{"compound": "Ba2PaN3", "space_group": "C2/m", "method": "r2SCAN shifted to the HSE06 gap", "589 nm refractive index along an indicatrix axis inclined at 35° to a": 2.94, "refractive index along the b axis at 589 nm": 2.97, "RI at 589 nm (17° from the c axis)": 3.10}
{"compound": "Y2SnAt2", "space_group": "R-3m", "method": "r2SCAN+rVV10", "CBM effective mass [m₀]": 0.37}
{"compound": "Sr3Pd4Zn4", "space_group": "Immm", "method": "r2SCAN meta-GGA", "plasma energy ħω_p [eV]": 4.18, "r.m.s. Fermi speed [×10⁵ m/s]": 6.32, "electrical resistivity times electron MFP [×10⁻¹⁶ Ω m²]": 18.7, "plasma frequency along the direction where it is lowest [eV]": 3.57, "largest principal value of ω_p [eV]": 4.67, "resistivity–mean free path product along the best axis [×10⁻¹⁶ Ω m²]": 14.5}
{"compound": "Ni3Ge", "space_group": "Fm-3m", "method": "r2SCAN meta-GGA", "first-neighbor distance r(Ni–Ge) [Å]": 2.43, "closest Ni–Ni contact distance [Å]": 2.43}
{"compound": "Y2NiAs2", "space_group": "P6_3/mmc", "method": "r2SCAN meta-GGA", "ε″ (interband, 0.5 eV)": 1.8, "ε″ (interband, 0.75 eV)": 6.7, "ε″ (interband, 1 eV)": 14, "ε″ (interband, 1.25 eV)": 23, "ε″ (interband, 1.5 eV)": 16, "ε″ (interband, 2 eV)": 10}
{"compound": "Na3AlH6", "space_group": "Fm-3m", "method": "r2SCAN meta-GGA", "bulk modulus B [GPa]": 32}
{"compound": "DyCuAl", "space_group": "P-62m", "method": "r2SCAN meta-GGA", "CIELAB lightness L*": 78, "a* value": 0.00, "b* (CIELAB color)": 0.00, "metric chroma C*_ab": 0.00}
{"compound": "BaSrPtAg", "space_group": "Amm2", "method": "r2SCAN meta-GGA", "orbital-resolved DOS at E_F for Ba 5d (eV⁻¹ per Ba atom)": 0.56, "orbital-resolved DOS at E_F for Sr 4d (eV⁻¹ per Sr atom)": 0.37, "orbital-resolved DOS at E_F for Pt 5d (eV⁻¹ per Pt atom)": 0.13, "orbital-resolved DOS at E_F for Ag 4d (eV⁻¹ per Ag atom)": 0.020}
{"compound": "ZrTi2NiPd3As4", "space_group": "Pm", "method": "r2SCAN meta-GGA", "electronic density of states at the Fermi level N(E_F) [per eV per atom]": 0.15}
{"compound": "MgPdAgIn", "space_group": "F-43m", "method": "r2SCAN meta-GGA", "unscreened intraband plasma energy [eV]": 8.17, "energy of the lowest plasmon mode [eV]": 2.24, "photon-energy span of the clear window above the plasmon [eV]": 0.00, "−ε′/ε″ (633 nm)": 5.1, "percentage of solar radiation absorbed by an opaque slab [%]": 23, "luminous transmittance of a 10 nm thick film [%]": 69}
{"compound": "Ba3P2", "space_group": "Ia-3", "method": "r2SCAN+rVV10", "first-neighbor distance r(Ba–P) [Å]": 3.22}
{"compound": "Nb3SeI3Cl4", "space_group": "P3m1", "method": "r2SCAN+rVV10 shifted to the HSE06 gap", "calculated absorption onset relative to the band gap [eV]": 0.04, "direct absorption edge (α = 10 μm⁻¹) [eV]": 1.73, "direct optical absorption coefficient α at λ = 589 nm [per μm]": 7.4, "limiting efficiency of a 0.5-micrometre-thick solar cell based on the direct absorption spectrum [%]": 29.0}